SnSc$_{2}$F$_{8}$ (Immm, #71)
functional: r2SCAN+rVV10
ρ$_{calc}$: 3.56 g/cm³
decomposition energy ΔE$_{d}$ (compound minus competing phases): 7 meV/atom
atomisation energy per atom: 5.50 eV/atom

Mn$_{6}$NbGe$_{6}$ (Immm, #71)
functional: DFT-r2SCAN
maximum atomic magnetic moment μ$_{max}$: 2.46 μ_B
J$_{s}$: 0.88 T
abs((N_↑ − N_↓)/(N_↑ + N_↓)) at E$_{F}$: 18 %
energy of the lowest non-ferromagnetic order relative to the ferromagnetic state: 32.9 meV per magnetic atom

TiLiCl$_{3}$ (R3c, #161)
functional: r2SCAN+U+rVV10
transport spin polarization for the optimal current direction: 0.0 %
maximum altermagnetic splitting ΔE$_{max}$: 0.00 eV
average altermagnetic spin splitting: 0.000 eV
altermagnetic (AM) stabilisation energy ΔE = min(E$_{non}$-AM) − min(E$_{AM}$): -11.0 meV per magnetic atom

ReMoTa$_{2}$ (Fm$\bar{3}$m, #225)
functional: DFT-r2SCAN
shear modulus: 123 GPa
tensile modulus: 321 GPa

NpF$_{4}$ (C2, #5)
functional: DFT-r2SCAN
calculated direct band gap: 1.49 eV

VScO$_{3}$ (Cc, #9), element: V
functional: r2SCAN+U+V
mean U_LR (r2SCAN): 5.72 eV
metal–ligand ⟨V⟩ (LR, r2SCAN): 1.11 eV

BaCaMo2O8 (barium calcium molybdenum oxide) (C2/c)
functional: DD-r2SCANH with spin-orbit coupling
energy by which the lowest direct gap exceeds the band gap with the DD-r2SCANH functional: 0.01 eV

Co$_{2}$LuKO$_{5}$ (P4/mmm, #123)
functional: r2SCAN linear response, mean field
mean-field T_N from linear-response exchange constants: 1556 K